Computed values

1. Co<sub>4</sub>InTl (space group P-6m2, hexagonal): DFT (PBE) average DOS within approximately ±0.2 eV of the Fermi level 1.766 states/eV per atom, spin polarisation near the Fermi level -67.86 %, largest on-site spin moment 1.470 μ_B
2. ordered Sn<sub>0.5</sub>Si<sub>0.5</sub>O<sub>2</sub> (space group Cmmm, orthorhombic), +0.5% (010) biaxial strain: PET-MAD-S 1.6 (machine-learned potential) strain-induced change in total energy 1.152 meV/atom, mean in-plane stress (negative in compression) 3.738 GPa